According to r2SCAN+rVV10, BaO4Sb2 (space group C2/m, monoclinic) has a nearest neighbours (Sb–O) of 1.91 Å and a nearest neighbours (Ba–O) of 2.66 Å.
At the DFT-r2SCAN level, K5Pr4Si4O16F (space group I-4) shows a rms displacement along one axis at 298 K (K) of 0.099 Å, a rms displacement along one axis at 298 K (Pr) of 0.071 Å, a rms displacement along one axis at 298 K (Si) of 0.068 Å, a rms displacement along one axis at 298 K (O) of 0.091 Å and a rms displacement along one axis at 298 K (F) of 0.112 Å.